Ge<sub>4</sub>SeS<sub>3</sub> (space group P-1, #2), As<sub>S</sub>, chemically ordered alloy, 2i site, 3 Ge neighbors, mean bond length 2.44 Å
functional: DD-RSH-CAM
remark: may be too deep; a charge may not be stable; this method missed its lab check on levels
zero-phonon transition energy for electron capture by the q = 0 defect: 1.31 eV
lattice relaxation energy for electron capture by the 0 charge state: 0.18 eV
⟨ħω⟩ (e⁻ capture, initial q = 0): 22 meV
HR factor S, lower limit (e⁻ capture, charge state 0): 8.3
classical barrier height E<sub>b</sub> for radiationless electron capture at defect charge 0: 1.73 eV
vertical emission energy for radiative electron capture by the 0 state: 1.12 eV

indium antimonide-I, Gd<sub>In</sub>, under the most favourable growth conditions for the dopant, Δμ_Gd = -2.42 eV and Δμ_In = 0 eV relative to the elemental phases
functional: r²SCAN+rVV10 with HSE06 band edges
remark: an unsure finite-size correction; the guest's 4f shell is frozen; not checked against measurements
E<sub>f</sub>(q = 0, E<sub>F</sub> = E<sub>VBM</sub>): 1.83 eV
formation energy with the Fermi level at midgap: 1.83 eV

zinc-blende SiGe, Hg<sub>Si</sub>, an ordered alloy, charge -1, spin 1/2, about Cs symmetry, nucleus: Ge with 3 Si at 2.36 to 2.39 Å and 1 Hg at 2.51 Å, 4.1 Å from the atom with the most spin, mean of 2 alike
functional: HSE06
remark: sensitive to the k-mesh; the isotropic part lacks core polarization
⁷³Ge isotropic HF parameter a: -3.39 MHz
⁷³Ge axial hyperfine parameter b (defined by A∥ = a + 2b): -2.17 MHz

H<sub>3</sub>PO<sub>4</sub> attack on a GeCl(OH)<sub>2</sub>-OGeH<sub>3</sub> cluster representing GeO<sub>2</sub> with Ge–O bond rupture in aqueous medium, 3 additional explicit water molecules, 1 M etchant, associative mechanism
functional: LC-ωPBE-D3(BJ)/SMD//B3LYP-D4
remark: this method missed its lab check
Gibbs free energy of the first intermediate (adduct) relative to the separated reactants at 25 °C: 5.7 kJ/mol

zinc-blende aluminum phosphide, F<sub>i</sub>, -1 charge state, 1 × 10²⁰ defects per cm³, excluding phonon scattering by free carriers
functional: HSE06 (partly with r²SCAN force constants) + T-matrix and Boltzmann transport
remark: the same calculation in r2SCAN missed its lab check on dopants that give free carriers; the defect's scattering is probably a little low; rough, as an atom is too loosely held to be harmonic
κ<sub>L</sub> (300 K, massless defect, IFC perturbation only): 45.6 W/m-K

SiO<sub>2</sub> (amorphous, 4.1 surface F per nm²), surface F atom (bonded to Si, and to Zr of the adsorbate; 0.5 Å below the adsorbate-free surface's top heavy atom) beside intact adsorbed ZrCl4, 0.69 nm⁻² coverage
functional: r²SCAN+rVV10
remark: one small patch, and a learned potential made the glass; the surface is metastable, as it has a lower form
bonded F–Si distance: 1.58 Å
bond length between surface F and adsorbate Zr: 2.67 Å

Ti4/Rh(111), best structure from the search, no reaction with the substrate
functional: r²SCAN+rVV10
remark: this method missed its lab check; rests on an intact structure that is metastable against reacting with the surface; the slab's magnetism may be an artefact
dissociation energy into adsorbed 2-atom and 2-atom clusters: -0.51 eV

indium zinc oxide (amorphous, 1 In per 3 Zn), Zn atom (bonded to 4 O at 1.92 to 2.02 Å) (the lower in coupling of 2 such), pristine, quenched model 6
functional: r²SCAN
remark: such values missed their lab check; a learned potential made the glass
⁶⁷Zn NMR quadrupolar coupling parameter C_Q: 7.4 MHz
electric-field-gradient (EFG) asymmetry η: 0.85